When an O atom (neighbours In at 2.08 Å (which has 5 O), In at 2.11 Å (5 O), In at 2.14 Å (6 O)) in amorphous InGaZnO₄ (defect-free, melt-quenched sample 4, broadened by 1 eV, energy scale aligned to the experimental peak of ZnO) is calculated with r²SCAN with half a core hole (remark: such values missed their lab check; a learned potential made the glass), the rising-edge energy at 0.25 Mb in the O K-edge absorption spectrum is 531.03 eV, the centre of gravity of the oxygen K-edge X-ray absorption spectrum over 528–548 eV is 538.14 eV, the O K-edge NEXAFS peak position (1st of 2) is 533.0 eV and the energy of the 2nd of 2 maxima in the oxygen K-edge X-ray absorption spectrum is 536.8 eV.